formula  case  method  remark  log10(k_des/s⁻¹) for molecular desorption at 150 °C
amorphous Si3N4 with surface densities of 4.3 NH2 and 4.3 NH per nm²  tetrakis(dimethylamido)titanium adsorbed on a full inhibitor layer of acetylacetone (enol) (bound by Hacac + NH2* → C5H7O2* + NH3; 3.4 per nm²), less one molecule per cell,, supercell area of 1.16 nm²  transition-state theory on optB88-vdW//r²SCAN+rVV10  not checked against measurements; one patch of a glass that a learned potential made; the slab has a lower form; with estimated vibrations  11.9
bare Ru(0001) slab  bis(ethylcyclopentadienyl)ruthenium adsorbed on a full inhibitor layer of 1-hexyne (bound by BuCCH → C6H9* + ½ H2; 6.3 per nm²), less one molecule per cell,, supercell area of 1.57 nm²  transition-state theory on r²SCAN+rVV10  not checked against measurements; with estimated vibrations  12.0
amorphous SiO2 surface with an OH density of 4.1 nm⁻²  bis(ethylcyclopentadienyl)ruthenium adsorbed on a full inhibitor layer of trimethoxy(propyl)silane (bound by Si(nPr)(OMe)3 + H* → SiC5H13O2* + CH4O; 2.8 per nm²), supercell area of 1.45 nm²  transition-state theory on rev-vdW-DF2//r²SCAN+rVV10  not checked against measurements; one patch of a glass that a learned potential made; the slab has a lower form; with estimated vibrations  12.6
bare W(110) slab  trichloro(cyclopentadienyl)hafnium adsorbed on a full inhibitor layer of acetic acid (bound by AcOH → C2H3O2* + ½ H2; 7.4 per nm²), supercell area of 1.48 nm²  transition-state theory on r²SCAN+rVV10  not checked against measurements; with estimated vibrations  12.1